Computed values

Crystal	Space group	System	experimental value	Theory	Remark	Result
Se2Zr	Fm-3m, no. 225	-	-	GFN1-xTB (tight binding)	-	density of states within about 0.2 eV of the Fermi level 1.092 states/eV per atom; mean Fermi velocity 1.322 10⁵ m/s; energy relative to the P42/nmc structure 29.06 meV/atom
ClCuGaP	I2_12_12_1, no. 24	-1.5% (001) biaxial strain	-	PBE	-	volume 21.5 Å³ per atom
2H-WS2	P63/mmc	-	density = 7.7325 g/cm³ (molybdenite, 299 K, X-ray diffraction), a = 3.16 Å (2H)	rev-vdW-DF2	-	density 7.627 g/cm³; mean distance to the nearest neighbour 2.417 Å; lattice constant a 3.171 Å; lattice constant c 12.40 Å; mean distance from the S site to its 3 nearest neighbours 2.417 Å
thortveitite-type Mn2O7P2	C2/m, no. 12	-0.5% (100) biaxial strain	-	LDA	-	magnetic moment 0.91 μB per atom
MgO5Zn4	I-4m2, no. 119	-	Zn0.8Mg0.2O (alloy, wurtzite, P63mc): optical gap = 3.75 eV (film, 300 K, nominal composition, Mg fraction 0.1725 by EDX, Tauc plot of absorption)	HSE06	-	computed band gap 2.77 eV
CSi7	P-43m, no. 215	-1.5% (001) biaxial strain	-	PBEsol	-	density of states within about 0.2 eV of the Fermi level 0.073 states/eV per atom; energy relative to the unstrained cell 4.906 meV/atom; mean in-plane stress, positive in tension -3.052 GPa
PbSnTe2	R-3m, no. 166	-	-	LDA	-	computed band gap 0.28 eV
O6Si2Ti	C2, no. 5	-	-	PBEsol	-	lattice constant a 9.402 Å; lattice constant b 4.967 Å; lattice constant c 5.689 Å; density 2.501 g/cm³; mean distance to the nearest neighbour 1.647 Å; β of the conventional cell 91.36 °
BiO6Pb2Sc	Amm2, no. 38	using the ScPb2NbO6 cell parameters	-	r²SCAN	-	mean distance to the nearest neighbour 2.109 Å; mean distance from the Bi site to its 4 nearest neighbours 2.033 Å
AgCl2Cu	P-4m2, no. 115	-	-	r²SCAN+D3(BJ)	-	electron effective mass 0.31 electron masses
zinc-blende CdTe	F-43m, no. 216	-	band gap = 1.44 eV (cubic, direct)	GW (G0W0@PBE)	-	computed band gap 1.43 eV
Ge5S4Se4Sn3	-	free-standing 2D crystal	-	LDA	doubtful	electron affinity 4.16 eV
NiSi	Pmmn	-	-	PBE	-	density of states within about 0.2 eV of the Fermi level 0.294 states/eV per atom; mean Fermi velocity 5.593 10⁵ m/s
As3O8Y	Cm, no. 8	-	-	MACE-MPA-0 (machine-learned potential)	-	bulk modulus 71 GPa
As3In8Sb5	Pm, no. 6	-	-	PET-OMat-S (machine-learned potential)	-	lowest optical phonon at the zone centre (negative if imaginary) 31.61 cm⁻¹
AlTa3	Pm-3n, no. 223	-	-	EAM (force field)	without LO-TO splitting	highest zone-center phonon 240 cm⁻¹
AlGa2P3	Cc	-	-	LDA	-	formation energy -0.48 eV per atom
NiSi2	Fm-3m, no. 225	-1% strain applied along the [001] axis	-	r²SCAN	-	density of states within about 0.2 eV of the Fermi level 0.271 states/eV per atom; mean Fermi velocity 6.638 10⁵ m/s; energy relative to the unstrained cell 0.340 meV/atom; uniaxial stress, positive in tension -0.896 GPa
O5Ta2	Pmmn, no. 59	+0.75% (100) biaxial strain	-	PBE	-	electron effective mass 0.49 electron masses
Cd3Hg3S5Se	P3m1	-3% biaxial strain in the (0001) plane	-	HSE06	-	computed band gap 0.88 eV
FNiPSn	P4/mmm, no. 123	-	-	PBE	-	magnetic moment 0.19 μB per atom
HfTe2	P-3m1, no. 164	-	-	rev-vdW-DF2	without LO-TO splitting	highest zone-center phonon 178 cm⁻¹
HfN6Ti2W3	P3m1, no. 156	-	-	PBEsol	-	volume 10.0 Å³ per atom
F6InKRb2	Fm-3m, no. 225	+1.2% (001) biaxial strain	-	PBE	-	hole mass (harmonic mean over directions) 2.319 m_e